{"compound": "LaPdSi", "space_group": "P63/mmc", "system": "Al substituting for Si, 1 in 8", "method": "r²SCAN", "substitutional energy [eV]": 0.77}
{"compound": "Hg2PCl2", "space_group": "C2/m, No. 12", "system": "Al replacing Hg (Al_Hg) (next to 1 Cl and 1 P), on 1 of 12 sublattice sites", "method": "HSE", "remark": "doubtful: it includes the strain energy of another functional's geometry", "substitutional energy [eV]": -1.77}
{"compound": "SnHgSrBa", "space_group": "F-43m, No. 216", "system": "Si replacing Sn (Si_Sn), on 1 of 8 sublattice sites", "method": "r²SCAN", "substitutional energy [eV]": 1.03}
{"compound": "delafossite CuAlO2", "space_group": "R-3m", "system": "Ru substituting for Al, 1 in 7", "method": "HSE", "substitutional energy [eV]": 5.77}
{"compound": "Mo2FeB2 (molybdenum iron boride)", "space_group": "P4/mbm, No. 127", "system": "C replacing B (C_B), on 1 of 12 sublattice sites", "method": "GGA-PBEsol", "substitutional energy [eV]": 1.69}
{"compound": "In6Te2Se3S", "space_group": "P3m1, No. 156", "system": "Pb replacing In (Pb_In) (site 6 of 6), on 1 of 18 sublattice sites", "method": "HSE06+D3(BJ)", "remark": "doubtful: it includes the strain energy of another functional's geometry", "substitutional energy [eV]": 1.44}
{"compound": "WV4Ti", "space_group": "F-43m, No. 216", "system": "Nb replacing W (Nb_W), on 1 of 4 sublattice sites", "method": "r²SCAN", "substitutional energy [eV]": 0.31}
{"compound": "SnFeNb6", "space_group": "Pm-3, No. 200", "system": "Al replacing Fe (Al_Fe), on 1 of 4 sublattice sites", "method": "r²SCAN", "remark": "doubtful", "substitutional energy [eV]": -3.18}
{"compound": "PdBiS", "space_group": "P213", "system": "Br substituting for S, 1 in 8", "method": "r²SCAN", "substitutional energy [eV]": 0.17}
{"compound": "MgLi2GeTe4", "space_group": "I-4, No. 82", "system": "Br replacing Te (Br_Te), on 1 of 16 sublattice sites", "method": "HSE", "substitutional energy [eV]": -0.53}
{"compound": "MnMo2Ti", "space_group": "F-43m, No. 216", "system": "Ni replacing Mn (Ni_Mn), on 1 of 8 sublattice sites", "method": "r²SCAN", "substitutional energy [eV]": -0.42}
{"compound": "SbTe5", "space_group": "P2/m, No. 10", "system": "Sn replacing Sb (Sn_Sb), on 1 of 4 sublattice sites", "method": "GGA-PBEsol", "substitutional energy [eV]": -0.31}
{"compound": "TaLaBa2O6", "space_group": "R-3, No. 148", "system": "Ac replacing Ba (Ac_Ba), on 1 of 8 sublattice sites", "method": "r2SCAN+rVV10+SOC", "substitutional energy [eV]": 0.76}
{"compound": "CaZrIr4Si4", "space_group": "P4/mmm", "system": "Pt substituting for Ir, 1 in 12", "method": "r2SCAN+SOC", "remark": "doubtful: it includes the strain energy of another functional's geometry", "substitutional energy [eV]": 0.18}
{"compound": "Zn5MgS3Se3", "space_group": "Cm, No. 8", "system": "Au replacing Zn (Au_Zn) (site 4 of 5), on 1 of 15 sublattice sites", "method": "GGA-PBEsol", "substitutional energy [eV]": 2.36}
{"compound": "BaSrPdAg", "space_group": "F-43m", "system": "Cd substituting for Ag, 1 in 8", "method": "WC", "remark": "doubtful: it includes the strain energy of another functional's geometry", "substitutional energy [eV]": 0.08}
{"compound": "WNbS4", "space_group": "R3m, No. 160", "system": "Se replacing S (Se_S) (site 3 of 8), on 1 of 24 sublattice sites", "method": "PET-OMat-S (machine-learned potential)", "remark": "doubtful: it includes the strain energy of another functional's geometry", "substitutional energy [eV]": 0.34}
{"compound": "AlCuSTe", "space_group": "I2_12_12_1, No. 24", "system": "Ge replacing Al (Ge_Al), on 1 of 8 sublattice sites", "method": "N12", "remark": "doubtful: it includes the strain energy of another functional's geometry", "substitutional energy [eV]": 1.66}
{"compound": "InGeO3", "space_group": "P-31m, No. 162", "system": "Pb replacing Ge (Pb_Ge), on 1 of 6 sublattice sites", "method": "GGA-PBEsol", "substitutional energy [eV]": 2.16}
{"compound": "Sc3SiTe2", "space_group": "C2/m", "system": "Zn substituting for Si, 1 in 6", "method": "GGA-PBEsol", "substitutional energy [eV]": 1.66}
{"compound": "L12 Fe3Ge", "system": "Re replacing Ge (Re_Ge), on 1 of 8 sublattice sites", "method": "r²SCAN", "remark": "doubtful", "substitutional energy [eV]": 2.21}
{"compound": "LiSrP", "space_group": "P-6m2", "system": "Lu substituting for Sr, 1 in 8", "method": "r2SCAN+rVV10", "substitutional energy [eV]": 0.73}
{"compound": "CsSiP2O7F", "space_group": "P2_1, No. 4", "system": "Sn replacing P (Sn_P) (site 2 of 2), on 1 of 8 sublattice sites", "method": "r²SCAN", "substitutional energy [eV]": 6.64}
{"compound": "ordered Mg0.25Cd0.25Zn0.5S", "space_group": "I-42m, No. 121", "system": "Al replacing Zn (Al_Zn), on 1 of 8 sublattice sites", "method": "r2SCAN+D3(BJ)-ATM", "substitutional energy [eV]": 1.05}
{"compound": "Ga2Os", "space_group": "Fddd, No. 70", "system": "Cd replacing Ga (Cd_Ga), on 1 of 24 sublattice sites", "method": "HSE", "substitutional energy [eV]": 2.38}
{"compound": "NbWMoSe6", "space_group": "Cm", "system": "N substituting for Se (site 3 of 6), 1 in 18", "method": "r2SCAN+SOC", "remark": "doubtful: it includes the strain energy of another functional's geometry", "substitutional energy [eV]": 1.19}
{"compound": "GaZr3N2", "space_group": "P6_3/mmc, No. 194", "system": "P replacing N (P_N), on 1 of 12 sublattice sites", "method": "GGA-PBEsol", "substitutional energy [eV]": 2.41}
{"compound": "delafossite silver aluminium oxide", "space_group": "R-3m, No. 166", "system": "Br replacing O (Br_O), on 1 of 14 sublattice sites", "method": "DFT-LDA", "remark": "doubtful: it includes the strain energy of another functional's geometry", "substitutional energy [eV]": 5.49}
{"compound": "Ga6AlAs4Sb3", "space_group": "P1", "system": "P substituting for As (site 2 of 4), 1 in 8", "method": "GGA-PBEsol", "substitutional energy [eV]": -0.07}
{"compound": "ordered Sn0.25Ge0.75O2", "space_group": "C2, No. 5", "system": "Bi replacing Ge (Bi_Ge) (site 2 of 2), on 1 of 6 sublattice sites", "method": "HSE", "substitutional energy [eV]": 3.71}
{"compound": "Zn2Rh4HfSi", "space_group": "P4/mmm, No. 123", "system": "Al replacing Si (Al_Si), on 1 of 4 sublattice sites", "method": "GGA-PBEsol", "substitutional energy [eV]": -0.39}
{"compound": "ZrCuCsSe3", "space_group": "Cmcm, No. 63", "system": "Br replacing Se (Br_Se) (6-fold site), on 1 of 18 sublattice sites", "method": "r²SCAN", "substitutional energy [eV]": 0.03}